P4/nmm LaOF(001) on I-43m Ca4Al6O13(100) | r2SCAN+rVV10 with HSE06 band edges | hole barrier from LaOF into Ca4Al6O13 1.31 eV | electron barrier from Ca4Al6O13 into LaOF 2.11 eV
monoclinic YNbO4 (22-1)/cubic Si (111) stack | r2SCAN+rVV10 with HSE06 band edges | hole barrier from YNbO4 into Si -4.41 eV | electron barrier from Si into YNbO4 -0.35 eV
Fm-3m MgSe(100) on P4/nmm LaCuOSe(102) | r2SCAN+rVV10 with HSE06 band edges | hole barrier from MgSe into LaCuOSe -0.63 eV | electron barrier from LaCuOSe into MgSe -0.72 eV
cubic CdS (100)/tetragonal CuAlTe2 (001) stack, fit 3 | r2SCAN+rVV10 with dielectric-dependent hybrid r2SCAN band edges (remark: not checked against measurements) | hole barrier from CdS into CuAlTe2 -1.83 eV | electron barrier from CuAlTe2 into CdS -1.46 eV
cubic CdTe (111)B/monoclinic BaO2H2 (10-1) stack | r2SCAN+rVV10 with HSE06 band edges | hole barrier from CdTe into BaO2H2 2.07 eV | electron barrier from BaO2H2 into CdTe -3.12 eV
tetragonal HgCdTe2 (112) [zincblende (110)]/rhombohedral RbSmSe2 (10-14) stack | r2SCAN+rVV10 with HSE06 band edges (remark: 4f levels left out) | hole barrier from HgCdTe2 into RbSmSe2 0.59 eV | electron barrier from RbSmSe2 into HgCdTe2 -1.49 eV
cubic GaAs (110)/hexagonal GdInO3 (11-20) stack | r2SCAN+rVV10 with HSE06 band edges (remark: 4f levels left out) | hole barrier from GaAs into GdInO3 2.49 eV | electron barrier from GdInO3 into GaAs 0.26 eV
tetragonal MgSiAs2 (110)/tetragonal ZnGeAs2 (110) stack | HSE06 hybrid DFT (remark: not checked against measurements) | hole barrier from MgSiAs2 into ZnGeAs2 -0.57 eV | electron barrier from ZnGeAs2 into MgSiAs2 0.14 eV
orthorhombic CaSO4 (001)/orthorhombic InPO4 (001) stack | r2SCAN+rVV10 with HSE06 band edges | hole barrier from CaSO4 into InPO4 -0.14 eV | electron barrier from InPO4 into CaSO4 3.55 eV
rhombohedral MgAl2Se4 (0001)/rhombohedral ZnTiO3 (0001) stack | r2SCAN+rVV10 with HSE06 band edges | hole barrier from MgAl2Se4 into ZnTiO3 1.46 eV | electron barrier from ZnTiO3 into MgAl2Se4 -1.34 eV
cubic CdSe (110)/tetragonal InGaSb2 (100) [zincblende (110)] stack | r2SCAN+rVV10 (remark: not checked against measurements) | hole barrier from CdSe into InGaSb2 -1.32 eV | electron barrier from InGaSb2 into CdSe -0.26 eV
I-42d CdSiAs2(101) on I-42d MgSiAs2(101), fit 2 | HSE06 hybrid DFT (remark: not checked against measurements) | hole barrier from CdSiAs2 into MgSiAs2 0.38 eV | electron barrier from MgSiAs2 into CdSiAs2 0.09 eV
R-3c Ga2O3(0001) on F-43m BN(111)B | r2SCAN+rVV10 with HSE06 band edges | hole barrier from Ga2O3 into BN -4.14 eV | electron barrier from BN into Ga2O3 -5.29 eV
Fm-3m Rb2O(111) on Amm2 BaTiO3(100) | r2SCAN+rVV10 with HSE06 band edges | hole barrier from Rb2O into BaTiO3 2.02 eV | electron barrier from BaTiO3 into Rb2O 1.25 eV
P63mc AlN(11-20) on Fd-3m Si(110) | r2SCAN+rVV10 with dielectric-dependent hybrid r2SCAN band edges (remark: this method missed its lab check) | hole barrier from AlN into Si -3.36 eV | electron barrier from Si into AlN 2.21 eV [lab value: the interface of Si with AlN: valence band offset = 2.8 eV (in size, film, XPS), conduction band offset = 2.3 eV (AlN's edge is the higher, film, evaluated from XPS band alignment)]
I-42d ZnSiAs2(110) on F-43m ZnSe(110) | r2SCAN+rVV10 with HSE06 band edges (remark: not checked against measurements) | hole barrier from ZnSiAs2 into ZnSe 0.87 eV | electron barrier from ZnSe into ZnSiAs2 0.22 eV